DFT results

* FrZnBi(11-20) (No. 187), 11.7 Å thick film: PBEsol electron affinity 3.1 eV
* Ga2AlAsSe3(010) (No. 8), 7.7 Å thick film: HSE06 (remark: doubtful: the cells may differ in a second way, such as a distortion that only some of them made, so their differences needn't come from the stated change) computed smallest direct gap 2.603 eV
* orthorhombic ZnSiN2 (No. 33), Sn_Si center, 1 out of 8: r2SCAN-L (remark: doubtful: it includes the strain energy of another functional's geometry) substitution energy 3.9 eV
* Mg4Ag2Cu (No. 166), Vac_Ag^{0} center, 28-site supercell, all Δμ = 0 relative to the elemental phases: r2SCAN formation energy 0.8 eV
* Pb4Ge2TeSe5 (No. 12): LDA (remark: doubtful: it includes the strain energy of another functional's geometry) formation energy -0.4 eV/atom
* Ga4BP5(11-20) (No. 160), 5.6 Å thick film: HSE06 computed smallest direct gap 0.862 eV
* CaLaSi2(001) (No. 63), 9.8 Å thick film: BLYP density of states within about 0.2 eV of the Fermi level 0.553 states/eV per atom
* CaLaAl2Si2 (P-3m1), neutral Ca interstitial, 24-atom cell, from the pure elements: LDA (remark: doubtful: it includes the strain energy of another functional's geometry) formation energy 1.4 eV
* Ca2PtNiN (No. 123), Pd_Pt center, 1 out of 6: PBEsol density of states within about 0.4 eV of the Fermi level 0.397 states/eV per atom
* ZrFeSb(11-20) (No. 186), 10.8 Å thick film: HSE06 density of states within about 0.2 eV of the Fermi level 0.410 states/eV per atom, spin polarisation near the Fermi level 2.54 %, largest spin moment on one atom 3.012 μB
* InSb2Te2Se2 (No. 10): rev-vdW-DF2 mean distance from Te to its 3 nearest neighbours 3.030 Å, mean distance from Se to its 3 nearest neighbours 2.922 Å
* InGa4BAs6 (No. 6): PBEsol0 (remark: doubtful: it includes the strain energy of another functional's geometry) energy of mixing from In5BAs6 and Ga5BAs6 in the Pm structure 11.46 meV/atom
* ZrRhCuIn, (110)-cut slab, approximately 9 Å thick, with Au on the outermost Cu sites: HSE12+SOC computed band gap 0.0 eV
* La6Rh2CoPt (No. 146): r2SCAN lattice constant a 7.158 Å, lattice constant c 19.77 Å
* InGaS3 (No. 36), 2D slab, 1L: r2SCAN+D3(BJ) cleavage energy 0.3 J/m2
* MgNiSi (No. 62): r2SCAN lattice constant a 6.353 Å, lattice constant b 3.951 Å, lattice constant c 6.722 Å, density 4.373 g/cm³, mean distance to the nearest neighbour 2.434 Å, shortest distance between two atoms 2.304 Å